Compound, Space group, Case, Theory, Remark, Result
cubic AsB, -, "C-H pair (C_As–H_i), charge 0, C3v symmetry, local vibrational mode: the 2nd highest of 9, shared by the defect's H and C, 2-fold degenerate", DFT (r2SCAN), -, "harmonic wavenumber 831 cm-1; harmonic wavenumber (64-site cell, one k-point) 823 cm-1; harmonic wavenumber (¹³C in place of ¹²C at the defect's C) 823 cm-1"
clean (001) surface of monoclinic ZrO2, -, "ordered monolayer of the sulfonic acid C18H38O3S (R-SO3H → RSO3* + H*, R = octadecyl, H* on a surface anion)", optB88-vdW on rev-vdW-DF2 geometries, "this kind of calculation missed its lab check; at one density or more, includes a rearrangement of the surface", packing density with the lowest energy per molecule (out of 2.48 and 3.73) 3.73 molecules/nm²
cristobalite-like GeSe2, "I-42d, no. 122", "Ta interstitial (Ta_i), each chemical potential set to the energy per atom of the pure element", rev-vdW-DF2 with HSE06 band edges, a lower state may be missing; not checked against measurements, formation energy with Fermi level in mid gap 0.75 eV; most stable charge with Fermi level in mid gap 0.00 e
rutile GeO2, "P4_2/mnm, no. 136", "Ru replacing Ge (RuGe), charge 0, spin 1, about D2h symmetry, nucleus: Ru with 6 O at 1.95 Å, part of the defect and with the most spin", hybrid DFT (HSE06), -, net spin on the atom (in its Voronoi cell) 1.501 electrons; net s spin on the atom (in its PAW sphere) 0.006 electrons; net p spin on the atom (in its PAW sphere) 0.004 electrons; net d spin on the atom (in its PAW sphere) 1.478 electrons; net f spin on the atom (in its PAW sphere) 0.001 electrons
Zn at the (21-31) twin boundary in hcp Ru, -, "substituting for Ru 1.3 Å from the boundary plane, one solute atom per 0.93 nm²", DFT (r2SCAN), this method missed its lab check, segregation energy from a substitutional site in bulk Ru (negative if bound) -0.62 eV
"monoclinic Ga2O3 (β phase, C2/m) with a substitutional Ce density of 6.3×10²⁰/cm³ (1.67% of the Ga lattice sites)", -, "ordered array of neutral impurities, 6 nearest-neighbor O, pure host's r2SCAN lattice, spin-orbit coupling neglected", DFT (r2SCAN), "not checked against measurements; dopant states pin the Fermi level, so the carrier count is an estimate", Fermi level above the conduction band edge 0.393 eV
"isolated slab of 7 cation layers cleaved from bulk α-Al2O3 (corundum, R-3c) along the (0001) plane", -, "indexed with a 4.8 × 4.8 × 13.0 Å unit cell, 2×2 lateral cell, unpassivated faces, 2 Mg at Al sites plus 1 vacant O site per 78 Å² cell, dopants in the next-to-outermost cation layer", LDA on r2SCAN+rVV10 geometries, not checked against measurements, solution energy (taking up rock-salt MgO and giving off corundum) 1.487 eV per Mg; change on doping in the vacuum-level step (face near the dopants minus far face) -0.10 eV
beta-Ga2O3, -, "Mg-Si pair (MgGa–SiGa), charge 0, at a 6-fold site of Ga and a 4-fold site of Ga, C1 symmetry, local vibrational mode: the 3rd highest of 4, mainly a stretch of O-Si", RPBE at r2SCAN's lattice, "its lab check passed, but had no case like this", harmonic wavenumber 848 cm-1
amorphous Ga-Zn mixed oxide with a molar Ga-to-Zn ratio of 1:2, -, "O atom (bonded to 1 Ga and 3 Zn; 2.91 Å from the defect) at interstitial H (charge -1; as H on metal; nearest metals Zn at 1.7 Å, Zn at 1.8 Å, Zn at 1.9 Å, Zn at 2.6 Å and Zn at 3.3 Å)", DFT (r2SCAN), "not checked against measurements; a learned potential made the glass; usually not the lowest form at this charge; without the cell's charged background, about 0.2 eV higher per unit of positive charge; with the core hole its sign may differ", initial-state O 1s binding-energy shift (relative to its element's mean in the defect-free film) 0.17 eV; initial-state O 1s binding-energy shift (relative to the same atom without the defect) 0.36 eV
2H-MoS2, -, "Re-vacancy pair (ReMo–VS), 2H polytype, at the measured lattice, charge +1, atom: Re with 5 S at 2.34 to 2.37 Å, part of the defect", DFT (r2SCAN), -, Bader charge of Re (ground state) 0.72 e
clean Cu(100), -, "surface Cu atom (bonded to 8 Cu, and to N of the adsorbate; 0.1 Å above the adsorbate-free surface's top heavy atom; one of 4 alike) beside the adsorbed product of the step N2H4 → NH2* + NH2* (N2H4 dissociates at its N-N bond), surface coverage 0.99 nm⁻²", r2SCAN+rVV10, the product may have lower forms, shortest bond length Cu-Cu 2.45 Å; longest bond length Cu-Cu 2.59 Å; bond length Cu-N (to the adsorbate) 1.94 Å
gaseous Ru(vtms)(CO)4⁻, -, "doublet, anion of: tetracarbonyl(vinyltrimethylsilane)ruthenium", ωB97X-D3(BJ), -, Hirshfeld charge on the Ru atom 0.24 e; Hirshfeld charge on the vinyltrimethylsilane ligand -0.44 e; least positive Hirshfeld charge on one carbonyl ligand -0.32 e; most positive Hirshfeld charge on one carbonyl ligand -0.15 e; Hirshfeld spin population on the Ru atom 0.22; Hirshfeld spin population on the vinyltrimethylsilane ligand 0.07
B1 MgO, -, "N-N pair (NO–NO), charge +1, spin 1/2, about D2h symmetry, nucleus: N with 1 N at 1.47 Å and 4 Mg at 1.97 to 2.25 Å, part of the defect and with the most spin, mean of 2 alike", DD-PBE0 on HSE06 geometries, this charge is never the stable one, isotropic ¹⁴N hyperfine coupling a 15.4 MHz; axial ¹⁴N hyperfine coupling b (A∥ = a + 2b) 22.7 MHz; quadrupole coupling eQVzz/h of ¹⁴N -5.71 MHz; net spin on the atom (in its Voronoi cell) 0.431 electrons
Ir, "Fm-3m, no. 225", "complex of substitutional Al_Ir with off-centre F_Ir, 108-site supercell, pair separation 4.23 Å, lattice-site separation 3.85 Å, no common host neighbors, F coordinated by 3 Ir", DFT (r2SCAN), -, shortest F-Ir distance 2.28 Å; displacement of F off the lattice site 0.64 Å
amorphous In-Zn mixed oxide with a molar In-to-Zn ratio of 5:1, -, "Zn atom (neighbours O at 1.91, 1.91, 2.04 and 2.09 Å; nearest metal Zn at 2.68 Å), defect-free, melt-quenched sample 3", LAK ΔSCF on r2SCAN geometries, not checked against measurements; a learned potential made the glass, core-level Zn 2p binding-energy shift (relative to its element's mean in the defect-free film) -0.16 eV
amorphous In-Zn mixed oxide with a molar In-to-Zn ratio of 2:1, -, "In atom (bonded to 5 O and 1 H; to 6 O without the defect; 1.95 Å from the defect) at an O vacancy holding one H (charge +1; as H on metal; the missing O was bonded to 3 In; nearest metals In at 2.1 Å, In at 2.2 Å, In at 2.5 Å, Zn at 3.1 Å and Zn at 3.1 Å)", HSE06 on r2SCAN geometries, "such values missed their lab check, which had only other elements; a learned potential made the glass", quadrupole coupling C_Q of ¹¹⁵In -265 MHz
6-layer WS2 in AbA BcB AbA CaC BcB CaC stacking, -, "site letters run upward through the stack, cations lowercase and anions uppercase", DFT-LDA, not checked against measurements, lattice constant (fixed at the lone layer's) 3.131 Å; electrostatic potential step (vacuum above minus below) 76.2 mV; out-of-plane 2D polarization (positive upward) 0.675 pC/m
gaseous PHBr2, -, name: dibromophosphine, G0W0@ωB97X-D3(BJ)//ωB97X-D3(BJ), -, "binding energy of occupied level 1 (counted from the highest, with levels of like energy grouped) 9.9 eV; binding energy of occupied level 2 (counted from the highest, with levels of like energy grouped) 10.8 eV; binding energy of occupied level 3 (counted from the highest, with levels of like energy grouped) 11.3 eV; binding energy of occupied level 4 (counted from the highest, with levels of like energy grouped) 12.7 eV; binding energy of occupied level 5 (counted from the highest, with levels of like energy grouped) 13.8 eV; binding energy of occupied level 6 (counted from the highest, with levels of like energy grouped) 14.6 eV"
"SiO2 on InGaZnO4 (both amorphous, model 2)", -, added N atom (bonded to 1 H at 1.01 Å and 2 Si at 1.69 to 1.70 Å; 5.9 Å into the amorphous SiO2 from the other interface) at an O vacancy with added NH (charge 0; 6.3 Å into the amorphous SiO2 from the interface) in a stack, hybrid DFT (HSE06), one small model of the interface, intrinsic-atomic-orbital (IAO) charge of N (ground state) -1.10 e
hexagonal GaN, -, "Mg-Mn pair (MgGa–MnGa), charge -1, spin 2, about Cs symmetry, nucleus: Ga with 4 N at 1.95 to 1.96 Å, 3.17 Å from the atom with the most spin, mean of 2 alike", DD-PBE0 on HSE06 geometries, -, quadrupole coupling eQVzz/h of ⁶⁹Ga 2.41 MHz; net spin on the atom (in its Voronoi cell) 0.004 electrons
amorphous 1:1:4 indium-gallium-zinc oxide, -, "O atom (neighbours Ga at 1.89 Å (which has 4 O), Zn at 1.95 Å (4 O), Zn at 2.12 Å (5 O), Zn at 2.17 Å (4 O)), defect-free, melt-quenched sample 5, broadened by 1 eV, energy scale aligned to the experimental peak of ZnO", r2SCAN with half a core hole, such values missed their lab check; a learned potential made the glass, onset of the O K-edge absorption (where the cross-section reaches 0.25 Mb) 532.31 eV; centroid of the O K-edge absorption (over 528 to 548 eV) 538.79 eV; peak energy of the O K-edge absorption (the only peak) 537.0 eV
α-cristobalite SiO2(101) with 4.9 single silanols per nm², -, "band of the O-H stretch of weakly hydrogen-bonded OH bonded to Si (mixed with the O-H stretch of weakly hydrogen-bonded OH bonded to La and Si; one mode per cell) at the reacting site after the step La-O-H* + Hf(NMe2)4 → La-O-Hf(NMe2)3* + HNMe2 (earlier: LaCp3 binds at O-H and loses Cp as CpH, then H2O replaces the grafted group's Cp with OH, releasing CpH (twice)), 1.6 nm² cell", r2SCAN+rVV10, "not checked against measurements; other bonds also changed, which the equation doesn't show; the product may have lower forms", "infrared intensity (per cell, field normal to the surface) 8.4 km/mol"
"C vacancy near the 4H-SiC/nitrided SiO2 interface, polar faces", -, "5.8 Å into the 4H-SiC from interface 2, the C face, (000-1), of 4H-SiC against nitrided SiO2, at a site bonded to 4 Si", hybrid DFT (HSE06), one site in one model; this method missed its lab check, vertical level above valence band of 4H-SiC (charge +2 to +1) 2.05 eV; relaxation energy after the vertical transition (charge +2 to +1) 0.51 eV; vertical level above valence band of 4H-SiC (charge +1 to +2) 0.88 eV; relaxation energy after the vertical transition (charge +1 to +2) 0.66 eV; mass-weighted displacement ΔQ between the charge states (+2/+1) 2.1 amu^½ Å
AlHF_ads → AlF_ads + H_ads on aluminum-terminated Ni2Al3(10-11), -, -, optB88-vdW//rev-vdW-DF2, the same calculation in rev-vdW-DF2 missed its lab check, activation barrier from the adsorbed reactant 0.38 eV
In replacing one Si atom near the interface of the HfO2/Si(001) stack after H addition, -, "3.0 Å inside the Si from interface 1, where its top (001) surface meets HfO2", hybrid DFT (HSE06), one site in one model; its depth differs with its charge; not checked against measurements, binding energy (positive if bound) relative to a free H atom (charge +1 before and after) 3.47 eV; binding energy (positive if bound) relative to a free H atom (charge 0 before and after) 3.29 eV; binding energy (positive if bound) relative to a free H atom (Fermi level at the VBM of Si) 3.47 eV; binding energy (positive if bound) relative to a free H atom (Fermi level at mid-gap of Si) 3.05 eV; binding energy (positive if bound) relative to a free H atom (Fermi level at the CBM of Si) 2.49 eV
wurtzite AlN, -, "Ta replacing Al (TaAl), charge +1, spin 1/2, about Cs symmetry, nucleus: Al with 4 N at 1.86 to 1.90 Å, 3.2 Å from the atom with the most spin, mean of 2 alike", hybrid DFT (HSE06), -, net spin on the atom (in its Voronoi cell) 0.008 electrons; net s spin on the atom (in its PAW sphere) 0.002 electrons; net p spin on the atom (in its PAW sphere) 0.004 electrons; net d spin on the atom (in its PAW sphere) 0.001 electrons
SiI2 adsorbed on Ru/Si-terminated CsCl-type RuSi(110) precovered with 10.3 Si per nm², -, 0.97 nm² cell, rev-vdW-DF2, this method missed its lab check on clean surfaces, adsorption energy (negative if bound) -2.77 eV
the gas-phase ligand exchange Ti(CH3)Cl3 + AlI3 → TiCl3I + Al(CH3)I2, -, -, PW6B95-D3(BJ)//ωB97X-D3(BJ), not checked against measurements, reaction enthalpy at 298 K -15.8 kJ/mol
cubic O3Y2, "Ia-3, no. 206", "Al-O pair (Al_Y–O_i), charge +1, spin 1/2, on the Y site with 6 O at a mean 2.28 Å, about C1 symmetry, nucleus: Y with 7 O at 2.23 to 2.51 Å, 2.25 Å from the atom with the most spin", PBEsol on HSE06 geometries, this charge is never the stable one; the isotropic part lacks core polarization, isotropic ⁸⁹Y hyperfine coupling a 4.07 MHz; axial ⁸⁹Y hyperfine coupling b (A∥ = a + 2b) 0.20 MHz
gas-phase reaction B(CH3)3 + PH3 → CH3B(CH3)PH2 + CH4, -, -, ωB97X-D3(BJ), -, B-P distance (new bond in the first product) 1.90 Å; B-P Mayer bond order (new bond in the first product) 1.20; Hirshfeld charge on the B in the first product 0.13 e; H-C distance (new bond in the second product) 1.10 Å; H-C Mayer bond order (new bond in the second product) 1.00
CN4Si2, "Aea2, no. 41", Ta replacing Si (TaSi), hybrid DFT (HSE06), "spin-orbit coupling matters here, and is left out; less sure for a partly filled d or f shell; a charge may not be stable; the host's gap may be too narrow; this method missed its lab check", transition level above valence band (0/-1) 4.24 eV; transition level below conduction band (0/-1) 1.54 eV
product complex of the gas-phase ligand exchange TiHCpCl2 + SiH4 → TiH2CpCl + SiH3Cl, -, singlet state, PW6B95-D3(BJ)//ωB97X-D3(BJ), not checked against measurements, enthalpy at 298 K relative to the separated reactants 43.8 kJ/mol